Computed values

PBEsol on HSE06 geometries run on InGaZnO4 (space group P2/m), Li on Zn's site next to a vacancy of O, Ga and Zn ordered in rows, charge 0, spin 1/2, on the O site with 3 In and 1 Zn at a mean 2.12 Å, about Cs symmetry, nucleus: In with 5 O at 2.13 to 2.19 Å, with the most spin (remark: this charge is never the stable one; the isotropic part lacks core polarization) finished: ¹¹⁵In isotropic hyperfine constant = 1198 MHz, ¹¹⁵In dipolar hyperfine coupling T (A∥ = A_iso + 2T) = 26.0 MHz
r2SCAN+SOC run on A15 PtNb3 (space group Pm-3n), relaxed using the r2SCAN functional (remark: the lattice has imaginary phonons at 295 K in one or more functionals) finished: average carrier speed at the Fermi level = 1.91 ×10⁵ m/s
r2SCAN run on interstitial B at the Σ7 (321)[-111] symmetric tilt grain boundary in CsCl-type RuAl, energetically preferred site, 1.00 nm² of boundary area per solute atom finished: minimum B-Ru distance from the solute = 2.11 Å, minimum B-Al distance from the solute = 2.12 Å, net atomic charge of the B solute (Bader) = -0.88 e, Voronoi atomic volume of segregated B = 10.0 Å^3
ωB97X-D3(BJ) run on gas-phase addition reaction of MoO2Br2 with SiH2Cl2 giving MoO(SiH2ClO)Br2Cl finished: activation entropy ΔS‡ at 298 K and 1 bar for the singlet pathway from isolated reactants = -181.1 J/(mol K), ΔZPE‡ (singlet, relative to separated reactants) = 3.6 kJ mol⁻¹
harmonic transition-state theory on RPBE//rev-vdW-DF2 run on C2H5* + O* -> CH3CH* + OH* on Mo (110) finished: log10 of the forward reaction rate per site in s⁻¹ at unit coverages and 200 °C = -0.8, log10 of the forward reaction rate per site in s⁻¹ at unit coverages and 300 °C = 1.6, log10 of the forward reaction rate per site in s⁻¹ at unit coverages and 400 °C = 3.3, 300 °C reverse rate constant per site at unit coverages, log10(k/s⁻¹) = 8.5
RPBE-D3//r2SCAN+rVV10 run on InCp adsorbed on hydroxylated wurtzite ZnO(10-10), with 3.0 terminal OH, 3.0 bridging OH and 3.0 H2O per nm², 0.75 intact molecules per nm² (remark: not checked against measurements) finished: adsorption energy (negative if bound) = -0.47 eV
DD-r2SCAN + one-dimensional multiphonon theory with HSE06 coupling run on c-Si, Ni_{i}-S_{Si} complex, N↑ − N↓ equivalent to 1 μB at q = +1 and 0 μB at q = 0, higher-lying local minimum at q = +1 (remark: it has rearranged away from the named sites; from an extrapolated curve; depends on where the coupling is taken; such values missed their lab check badly, and real capture can be far faster) finished: direct MPE hole capture cross section at 300 K (initial charge 0) = 8.5e-18 cm²
PBE0-D3(BJ)/SMD//B3LYP-D4 with no outer waters run on the aqueous equilibrium [Cr(H2O)6]³⁺ + CH2N5⁻ ⇌ [Cr(CH3N5)(OH)(H2O)4]²⁺ + H2O, ligand, in any protonation state: 5-aminotetrazolate (remark: the same calculation in ωB97M-V/SMD missed its lab check; the method's mean absolute error on like measurements is 8.8 log units) finished: log stability constant (log₁₀ K) at 25 °C = 18.1